Calculated properties

[LAK] ordered In₀.₂₅Al₀.₇₅N [Cm], -3% uniaxial strain along [010]: electron effective mass = 0.28 m_e
[PBEsol] hexagonal La2O3 [P-3m1], -3% biaxial strain in the (11-20) plane: electron effective mass = 1.23 m_e
[PBEsol] CdInAlO₄ [R3m], +2% uniaxial strain along [11-20], other dimensions held (remark: doubtful: the differences between the cells may be largely numerical noise or rounding): electron effective mass = 0.21 m_e
[LAK] YPb2BiO6 [Fm-3m]: electron effective mass = 0.35 m_e
[PBEsol] MgNiO2 [R-3m], +2.4% biaxial strain in the (0001) plane, other dimensions held: electron effective mass = 1.79 m_e
[PBEsol] In₂PO₅ [P-1], -0.5% biaxial strain in the (001) plane: electron effective mass = 0.61 m_e
[WC] ordered Mg₀.₅Zn₀.₅O [R-3m], -2% biaxial strain in the (0001) plane: electron effective mass = 0.27 m_e
[PBE] Rb2Pd3Te4 [Fddd]: electron effective mass = 0.57 m_e
[vdW-DF-C09] ordered Sn₀.₅Ge₀.₅Se₀.₅Te₀.₅ [Pmn2₁], +1.5% biaxial strain in the (010) plane: electron effective mass = 0.23 m_e
[PBE+D3(BJ)] BeBrCl [Ima2], +2% uniaxial strain along [001], other dimensions held: electron effective mass = 0.40 m_e
[PBE] MgPb₂S₂Se [Imm2], +1.5% biaxial strain in the (100) plane, other dimensions held: electron effective mass = 0.24 m_e
[PBE+D3] InB₂P₃ [R3], +2% biaxial strain in the (11-20) plane: electron effective mass = 0.40 m_e
[PBEsol] PbSi7C8 [Pm]: electron effective mass = 0.27 m_e
[PBEsol] Al8P5As3 [Pm] (remark: doubtful): electron effective mass = 0.31 m_e
[GLLB-SC] Ca₃Ga₂N₄ [C2/c], on the lattice of Ca3Al2N4: electron effective mass = 0.30 m_e
[LDA] CdSnS₂ [R3m], -0.75% uniaxial strain along [1-100] (remark: doubtful: the gap is so narrow that the bands may be inverted): electron effective mass = 0.34 m_e
[LDA] Y2In3GaN6 [Cm]: electron effective mass = 0.24 m_e
[PBE] ordered Cd₀.₅Zn₀.₅Se₀.₅Te₀.₅ [P3m1], +2.25% biaxial strain in the (11-20) plane: electron effective mass = 0.06 m_e
[LDA] alpha-Sr₃P₂O₈, +0.8% biaxial strain in the (0001) plane: electron effective mass = 0.45 m_e
[LDA] LiInSeTe [I212121], +1.5% biaxial strain in the (001) plane: electron effective mass = 0.18 m_e
[PBE] anti-CdCl2-type Cs₂O [R-3m], -2.4% biaxial strain in the (0001) plane: electron effective mass = 0.46 m_e
[revPBE] Hf2SnPtS8 [P2/m] (remark: doubtful): electron effective mass = 0.51 m_e
[PBEsol] La₂YScO₆ [Amm2]: electron effective mass = 0.96 m_e
[r2SCAN] cubic In₂Ge₂O₇, +1% biaxial strain in the (001) plane: electron effective mass = 0.21 m_e